First-principles data

In the lab, CuCl (zincblende, F-43m) shows a formation enthalpy of -134.7 kJ/mol (298 K). CuCl-IV was studied in DFT-r2SCAN, where its formation energy per atom equals -0.53 eV atom⁻¹.

Within DFT-r2SCAN, rhombohedral La2Pd5Au12 (space group R-3m, No. 166) is found to have a formation energy per atom of -0.43 eV atom⁻¹.

orthorhombic Y3Rh2Ga9 (space group Immm, No. 71) was studied in DFT-r2SCAN, where its formation energy per atom equals -0.75 eV atom⁻¹.

Within DFT-r2SCAN, monoclinic Ca2Pt6Sb (space group C2/m, No. 12) is found to have a formation energy per atom of -0.76 eV atom⁻¹.